compound	space group	method	remark	atomic volume [Å^3/atom]
AuGa5	P-62m	MS-B86bl	-	17.9
Y2ZnSb4	P-4m2	GGA-PBEsol	-	25.3
Pd2Ni4AgAuSn4	Immm	HSE12s	-	17.7
MgAg2SnTe4	I-42m	GGA-PBEsol	-	32.7
Y2Sc2CSb2	I4/mmm	GGA-PBEsol	-	21.8
AuPbBi	P3m1	r²SCAN	doubtful: it relaxed to a cell whose proportions differ from the given one's by over 8%	29.9
Ba3Pt2AuAs3	R32	PET-MAD-S 1.6 (machine-learned potential)	-	26.5
BaGaSi	Pmmm	optPBE-vdW	-	27.3